Calculated properties

With PBE0, we obtain for a H–vacancy defect pair (H$_\text{i}$–V$_\text{O}$) in baddeleyite (zirconium dioxide) (remark: the atom fills the vacancy) an E$_b$ ((V$_\text{O}$–H$_\text{i}$)$^{+}$ formed from V$_\text{O}^{0}$ + H$_\text{i}^{+}$, positive = bound) of 2.68 eV and an E$_b$ ((V$_\text{O}$–H$_\text{i}$)$^{0}$ formed from V$_\text{O}^{+}$ + H$_\text{i}^{-}$, positive = bound) of 1.77 eV.